First-principles data

[r2SCAN+rVV10] tetragonal (P42/nmc) Hf0.5Zr0.5O2 with Ba on 3.12% of the cation sites and compensating vacancies on 1.56% of the O sites, clamped to the polar phase's (001) plane at 0% biaxial strain, in its own lowest orientation, one quasi-random Zr16Hf15BaO63 cell (remark: the tetragonal cell is distorted, and is tetragonal only on average): average in-plane normal stress, (σ_1 + σ_2)/2, tension positive = 1.2 GPa
[r2SCAN+rVV10] polar orthorhombic ZrO2 (space group 29) with a cation-site Ti fraction of 12.5%, (111) film at 0% biaxial strain, one quasi-random Zr28Ti4O64 cell: average in-plane normal stress, (σ_1 + σ_2)/2, tension positive = -0.4 GPa
[r2SCAN+rVV10] tetragonal P42/nmc Hf0.5Zr0.5O2 with Ca substituting 6.25% of the cation sites and charge-compensating vacancies on 3.12% of the O sites, clamped to the polar phase's (001) plane at 0% biaxial strain, in its own lowest orientation, one quasi-random Hf15Zr15Ca2O62 cell (remark: the tetragonal cell is distorted, and is tetragonal only on average): average in-plane normal stress, (σ_1 + σ_2)/2, tension positive = 1.2 GPa